Calculations on an unsupported 6-cation-layer ZrO₂ (101) slab cleaved from the tetragonal P42/nmc phase (indexed on a 3.6 × 3.6 × 5.2 Å cell, with 2 H2O taken up on each face, doped with 2 La for Zr and 1 O vacancy per 45 Å² cell, dopants in the outermost cation layer) with LDA on r2SCAN+rVV10 geometries (remark: not checked against measurements; includes a lasting rearrangement of the host; sensitive to the arrangement of H) yield a change on doping in the vacuum-level step (face near the dopants minus far face) of -0.55 eV. Calculations on a free-standing (001) film of 6 cation layers cut from polar orthorhombic (Pca21) HfO2 (polar axis c, 1×2 cell, with 2 × (OH⁻ added on the positive face and H⁺ added on the negative face), doped with 1 Mg for Hf and 1 O vacancy per 52 Å² cell, dopants in the middle layers) with r2SCAN on r2SCAN+rVV10 geometries (remark: not checked against measurements; the doped film is only metastable; includes a lasting rearrangement of the host; includes a rearrangement of a face; sensitive to the arrangement of H; its sign can depend on which middle layer the dopants took) yield a change on doping in the vacuum-level step (polarization's positive face minus polarization's negative face) of -1.33 eV.